Pt_Co in Al2 Co1 La1 Mg1 (space group P4/mmm, #123) (substitution level 1/8) was studied in AM05, where its average DOS within approximately ±0.4 eV of the Fermi level equals 0.436 states/eV per atom.
A neutral Ti-on-Nb antisite in HfTi2NbN4 (space group P4mm) (32-atom cell, from the pure elements) was studied in PET-OMat-S (machine-learned potential), where its E_form equals -1.82 eV.